Q: What does vdW-DF-cx give for the (100) surface of D022 VPt3 (space group I4/mmm) (7.7 Å film)?
A: The WF is 5.06 eV.

Task: estimate the r2SCAN meta-GGA result for Sr5CaAs4P2 (space group Amm2).
Answer: hole conductivity effective mass (directional harmonic mean) 0.571 m0 and Ca3As2P–Sr3As2P mixing energy (P-62m endmembers as reference) 5.411 meV per atom

Task: estimate the SevenNet-l3i5 (machine-learned potential) result for the (101) surface of AgCu9 (space group P4/mmm) (7.7 Å film).
Answer: surface energy 1.44 J m-2

Q: What does GGA-PBEsol give for the (010) surface of CuPdBiSe3 (space group P212121) (4.0 Å film)?
A: The E_vac − E_VBM is 5.07 eV.

Task: estimate the DFT-LDA result for a neutral vacancy on the La sublattice (18-fold site) in La3Ag5Zn6 (space group C2/m) (28-atom cell).
Answer: average DOS within approximately ±0.4 eV of the Fermi level 0.542 states/eV per atom

Q: What does SOGGA give for Y2TaNb3Ge4 (space group C222) (remark: doubtful: it includes the strain energy of another functional's geometry)?
A: The formation energy is -0.66 eV/atom.

Q: What does GGA-PBEsol give for a Hf atom occupying an In lattice site in InGaS3 (space group P61) (1 in 6) (remark: doubtful: the moment doesn't fit the electron count, so bands are partly filled on this k-mesh)?
A: The net μ_spin per cell is 0.875 Bohr magnetons and the maximum atom-resolved spin moment is 0.194 Bohr magnetons.

Q: What does mBEEF give for Mn substituting for Ir (site 1 of 2) in RuIr2Co (space group I-4m2) (1 in 16) (remark: doubtful: it includes the strain energy of another functional's geometry)?
A: The substitution energy E_sub is -1.20 eV.

Q: What does GGA-PBEsol give for a Pt atom occupying a Co lattice site in MnFe2Co2Ni7 (space group P4/mmm) (1 in 8)?
A: The average DOS within approximately ±0.4 eV of the Fermi level is 0.931 states/eV per atom, the spin polarization ratio near the Fermi energy is -20.44 %, the net μ_spin per cell is 62.87 Bohr magnetons and the maximum atom-resolved spin moment is 3.130 Bohr magnetons.

Q: What does DFT-LDA give for the (100) surface of Ti2ZnAl3 (space group Cmmm) (5.8 Å film) (remark: doubtful: it includes the strain energy of another functional's geometry)?
A: The surface energy is 2.22 J m-2.

Q: What does HSE06 hybrid DFT give for YMnCrSi2 (space group I-4m2)?
A: The average DOS within approximately ±0.4 eV of the Fermi level is 0.247 states/eV per atom, the spin polarization ratio near the Fermi energy is 28.07 % and the maximum atom-resolved spin moment is 3.904 Bohr magnetons.

Q: What does HSE06 hybrid DFT give for MgGa3 (space group Pm-3m)?
A: The average DOS within approximately ±0.2 eV of the Fermi level is 0.308 states/eV per atom and the average Fermi velocity is 14.22 10⁵ m/s.

Task: estimate the TPSS result for Ag5Pb2O6 (space group P-31m).
Answer: average DOS within approximately ±0.4 eV of the Fermi level 0.108 states/eV per atom

Task: estimate the HSE06 hybrid DFT result for a neutral vacancy on the As sublattice (next to 2 Ga and 2 In) in In3Ga3P4As2 (space group Pmm2) (24-atom cell) (remark: doubtful).
Answer: net μ_spin per cell 0.000 Bohr magnetons and maximum atom-resolved spin moment 0.000 Bohr magnetons

Task: estimate the GGA-PBEsol result for the (001) surface of PdNi2B (space group Cmcm) (10.0 Å film).
Answer: surface energy 2.36 J m-2

Q: What does GGA-PBEsol give for a Br atom occupying an O lattice site (next to 1 Sn) in Ruddlesden-Popper dibarium stannate (space group I4/mmm) (1 in 20)?
A: The substitution energy E_sub is 3.32 eV.